Simulation summary

A Hf atom (bonded to 5 O at 2.04 to 2.40 Å and 1 N at 2.04 Å; bonded to the added N; 2.4 Å into the amorphous HfO2 from the interface) at an O vacancy with added N (charge -1; 1.0 Å into the amorphous HfO2 from the interface) in a stack of non-crystalline HfO2 layer over a non-crystalline InGa3Zn2O8 underlayer was studied in HSE06 hybrid DFT (remark: one small model of the interface), where its IAO atomic charge of hafnium in the electronic ground state equals 1.46 e.
Within HSE06 hybrid DFT, a Hf atom (bonded to 2 H at 1.88 to 1.92 Å and 5 O at 2.01 to 2.33 Å; bonded to the added H; 1.4 Å into the amorphous HfO2 from the interface) at an O vacancy with added 2 H (charge -2; 1.1 Å into the amorphous HfO2 from the interface) in a stack of non-crystalline HfO2 layer over a non-crystalline SiO2 underlayer (remark: one small model of the interface) is found to have an IAO atomic charge of hafnium in the electronic ground state of 1.12 e.